Computed values

Calculations on Hf2SnBiSb2 (hafnium tin bismuth antimonide) (No. 8) with MACE-MPA-0 (machine-learned potential) yield a polycrystalline shear wave velocity of 1.954 km/s and a Debye temperature (elastic) of 224.2 K.